DFT results

- Mg₃MoN₄ (Pmn2₁), +1.5% (010) biaxial strain, out-of-plane dimension fixed: DFT (PBEsol) elastic strain energy 4.534 meV atom⁻¹, ⟨σ∥⟩ (tension positive) 3.883 GPa
- D019 WCo₃, -2.4% biaxial strain parallel to (0001): r2SCAN meta-GGA (remark: doubtful) elastic strain energy 28.18 meV atom⁻¹, ⟨σ∥⟩ (tension positive) -17.57 GPa
- Fe₃PdNi₁₂ (P4/mmm), [001]–[110] shear strain: +3%: PET-OMat-S (machine-learned potential) elastic strain energy 3.930 meV atom⁻¹, shear stress 3.735 GPa
- Sc₄FeAl₃ (P4/mmm), +0.8% biaxial strain parallel to (001): DFT (PBEsol) (remark: doubtful) elastic strain energy 0.803 meV atom⁻¹
- In₂TeS (Ima2), +2.4% biaxial strain parallel to (001): PET-OMat-S (machine-learned potential) elastic strain energy 4.191 meV atom⁻¹, ⟨σ∥⟩ (tension positive) 0.886 GPa
- LiCa₂AgCl₆ (R3), +2% (0001) biaxial strain, out-of-plane dimension fixed: DFT (PBEsol) elastic strain energy 2.977 meV atom⁻¹, ⟨σ∥⟩ (tension positive) 1.424 GPa
- La4SiGeBr4 (P2/m), +2.4% shear strain between [100] and [010]: PET-MAD-S 1.6+D3(BJ) (machine-learned potential) elastic strain energy 1.385 meV atom⁻¹, shear stress 0.571 GPa
- UCdO4 (Cmmm), +1.6% uniaxial strain along [001]: DFT (PBEsol) elastic strain energy 2.789 meV atom⁻¹, tension-positive uniaxial stress 3.978 GPa
- Y₂ZrIr₃ (P4/mmm), +1% biaxial strain parallel to (001): PET-MAD-S 1.6 (machine-learned potential) elastic strain energy 1.703 meV atom⁻¹, ⟨σ∥⟩ (tension positive) 1.352 GPa
- Ag₂HgSnSe₄ (Pmn2₁), +1% strain applied along the [001] axis: SOGGA elastic strain energy 0.479 meV atom⁻¹, tension-positive uniaxial stress 0.580 GPa
- Mo2Ni (I4/mcm), -1.6% biaxial strain in the (001) plane: PET-OMAD-S (machine-learned potential) elastic strain energy 8.446 meV atom⁻¹, ⟨σ∥⟩ (tension positive) -6.125 GPa
- NiVO₄ (Imma), +1.2% biaxial strain parallel to (001): CHGNet 0.3.0 (machine-learned potential) elastic strain energy 1.965 meV atom⁻¹, ⟨σ∥⟩ (tension positive) 2.315 GPa
- Nb (Im-3m), +1.8% shear strain between [110] and [001]: vdW-DF-C09 (remark: doubtful: differences from other cells or methods may come from unequal k-meshes, smearings or other settings) elastic strain energy 0.380 meV atom⁻¹, shear stress 0.354 GPa
- Na2H11PO8 (Pmn21), +3% uniaxial strain along [100]: PET-OMat-S+D3(BJ) (machine-learned potential) elastic strain energy 1.200 meV atom⁻¹, tension-positive uniaxial stress 1.273 GPa
- rock salt NpS, +2.4% biaxial strain parallel to (001): DFT (PBEsol) (remark: doubtful) elastic strain energy 19.74 meV atom⁻¹
- Mg₄ZnS₅ (R3m), -0.75% strain applied along the [112̄0] axis: SevenNet-l3i5 (machine-learned potential) elastic strain energy 0.239 meV atom⁻¹, tension-positive uniaxial stress -0.455 GPa
- Pb₆CdSTe₆ (R3m), +1% biaxial strain parallel to (0001): PET-MAD-S 1.6 (machine-learned potential) elastic strain energy 1.226 meV atom⁻¹, ⟨σ∥⟩ (tension positive) 0.578 GPa
- Y2Ni4AlGe3 (P-4m2), +3% uniaxial strain along [100]: SevenNet-0 (machine-learned potential) elastic strain energy 3.482 meV atom⁻¹, tension-positive uniaxial stress 2.392 GPa
- Sr₃Cu₂Zn₂As₄ (P3̄m1), +2.4% (0001) biaxial strain, out-of-plane dimension fixed: SevenNet-l3i5 (machine-learned potential) elastic strain energy 11.38 meV atom⁻¹, ⟨σ∥⟩ (tension positive) 3.136 GPa
- A15 Zr₃Au, +3% biaxial strain parallel to (111): r2SCAN meta-GGA (remark: doubtful) elastic strain energy 16.21 meV atom⁻¹
- Ag₄Sn (C2/m), +3.6% biaxial strain parallel to (100): DFT (PBEsol) (remark: doubtful) elastic strain energy 10.08 meV atom⁻¹
- Pb₄GeS₂Se₃ (R3̄m), -1.5% biaxial strain parallel to (112̄0): r2SCAN meta-GGA elastic strain energy 4.225 meV atom⁻¹, ⟨σ∥⟩ (tension positive) -1.720 GPa
- Cd₂Hg₄S₃Se₃ (P3m1), +2.4% biaxial strain parallel to (0001): DFT (PBEsol) elastic strain energy 8.540 meV atom⁻¹, ⟨σ∥⟩ (tension positive) 2.106 GPa
- Cd₂Hg₃S₂Se₃ (Cm), -3.6% (100) biaxial strain, out-of-plane dimension fixed: Stillinger-Weber (force field) elastic strain energy 30.30 meV atom⁻¹, ⟨σ∥⟩ (tension positive) -5.370 GPa
- Ag₅Se₂Cl (C2/m), +2.4% (001) biaxial strain, out-of-plane dimension fixed: PET-OMat-S (machine-learned potential) elastic strain energy 7.333 meV atom⁻¹, ⟨σ∥⟩ (tension positive) 2.062 GPa
- Sr₂SnO₄ (P2₁/c), ε = +1.6% along [010], all other strain components zero: SevenNet-0 (machine-learned potential) elastic strain energy 1.833 meV atom⁻¹, tension-positive uniaxial stress 2.089 GPa
- Ag9Cu (P4/m), -3% biaxial strain in the (100) plane: GFN1-xTB (tight binding) elastic strain energy 9.840 meV atom⁻¹, ⟨σ∥⟩ (tension positive) -2.890 GPa
- Nb₄Mo₈IrRh₃ (Cm), +1.5% biaxial strain parallel to (001): SevenNet-0 (machine-learned potential) elastic strain energy 8.567 meV atom⁻¹, ⟨σ∥⟩ (tension positive) 5.587 GPa
- BaCu2SiSe4 (I222), +1.6% uniaxial strain along [100]: r2SCAN meta-GGA elastic strain energy 1.342 meV atom⁻¹, tension-positive uniaxial stress 1.029 GPa
- NdNiAl₂ (Cmcm), -2% strain applied along the [001] axis: DFT (PBEsol) (remark: doubtful: the cells may be in different spin or electronic states, so their differences needn't come from the stated change) elastic strain energy -7.816 meV atom⁻¹
- Ge₆Se₅Te (C2/m), ε = +3% along [100], all other strain components zero: PET-MAD-S 1.6 (machine-learned potential) elastic strain energy 4.507 meV atom⁻¹, tension-positive uniaxial stress 1.911 GPa
- Y₃Sc₃RhPbSi (P6̄), -1.2% biaxial strain parallel to (0001): DFT (PBEsol) elastic strain energy 2.385 meV atom⁻¹, ⟨σ∥⟩ (tension positive) -1.261 GPa